We ran DFT-r2SCAN on MgWN2 (space group P6_3mc) and found that its magnetic moment is 0.0 μB per atom.
We ran r2SCAN+rVV10 on Nb3O7 (space group P2_1/m) and found that its magnetic moment is 0.0 μB per atom.
When ThMnAsN (space group P4/nmm) is calculated with DFT-r2SCAN, the magnetic moment is 0.0 μB per atom.
When HfNbC2 (space group P4/mmm) is calculated with DFT-r2SCAN, the magnetic moment is 0.0 μB per atom.
When Li2Ag8Be5Ge4SiS20 (space group I-4) is calculated with DFT-HSE06, the magnetic moment is 0.0 μB per atom.
When Hg5Ga16Ge3As24 (space group Pmm2) is calculated with DFT-r2SCAN, the magnetic moment is 0.0 μB per atom.
When Ba8Zr3Ta4O24 (space group Cmmm) is calculated with DFT-r2SCAN, the magnetic moment is 0.0 μB per atom.
We ran DFT-r2SCAN on Mg2Sc2Zr6C3N7 (space group Cmmm) and found that its magnetic moment is 0.0 μB per atom.
We ran DFT-r2SCAN on AgMg8Cd7Te16 (space group Pm) and found that its magnetic moment is 0.0 μB per atom.
We ran DFT-r2SCAN on AcSnGe (space group Cmmm) and found that its magnetic moment is 0.0 μB per atom.
When Nb5VC3 (space group P31m) is calculated with DFT-r2SCAN, the magnetic moment is 0.0 μB per atom.
We ran DFT-r2SCAN on CaHgSe2 (space group Pnnm) and found that its magnetic moment is 0.0 μB per atom.
We ran r2SCAN+U on WO3 (space group I41md) and found that its magnetic moment is 0.0 μB per atom.
We ran DFT-HSE06 on ZnSiS3 (space group C2/m) and found that its magnetic moment is 0.0 μB per atom.
When Lu4Hf2C4O (space group P-3m1) is calculated with DFT-r2SCAN, the magnetic moment is 0.0 μB per atom.
When Chevrel-phase CeMo6Se8 is calculated with DFT-r2SCAN (remark: the magnetic order is undecided), the magnetic moment is 0.0 μB per atom.
We ran r2SCAN+rVV10 on KBa12Ir4 (space group Im-3) and found that its magnetic moment is 0.1 μB per atom.
We ran DFT-r2SCAN on BaPrAlTiO6 (space group P2_1/m) (remark: 4f moments left out) and found that its magnetic moment is 0.0 μB per atom.
We ran r2SCAN+rVV10 on InCrNbO7 (space group P3) and found that its magnetic moment is 0.0 μB per atom.
We ran r2SCAN+rVV10 on Ga11AlO18 (space group P3) and found that its magnetic moment is 0.0 μB per atom.
We ran r2SCAN+rVV10 on LiPaO3 (space group I4_1/amd) and found that its magnetic moment is 0.0 μB per atom.
We ran DFT-r2SCAN on L12 LuPt3 and found that its magnetic moment is 0.0 μB per atom.
We ran DFT-HSE06 on Ga2O3 (space group C2/c) and found that its magnetic moment is 0.0 μB per atom.
When Ta6In3C4 (space group R3m) is calculated with DFT-r2SCAN, the magnetic moment is 0.0 μB per atom.
We ran DFT-r2SCAN on Ta3Ru5 (space group Pbam) and found that its magnetic moment is 0.0 μB per atom.
We ran DFT-r2SCAN on Ac5Ni6Rh4B10C5 (space group I-4m2) and found that its magnetic moment is 0.0 μB per atom.
When MnNi (space group I4_1/amd) is calculated with DFT-r2SCAN, the magnetic moment is 0.0 μB per atom.
When GeS (space group R-3m) is calculated with r2SCAN+D4, the magnetic moment is 0.0 μB per atom.
When PdPb2 (space group I4/mcm) is calculated with DFT-r2SCAN, the magnetic moment is 0.0 μB per atom.
When TmTe2 (space group Pnnm) is calculated with DFT-r2SCAN (remark: 4f moments left out), the magnetic moment is 0.0 μB per atom.
When Ba3Hf5O13 (space group Pmma) is calculated with DFT-r2SCAN, the magnetic moment is 0.0 μB per atom.
When SnTa2F12 (space group P213) is calculated with DFT-r2SCAN, the magnetic moment is 0.0 μB per atom.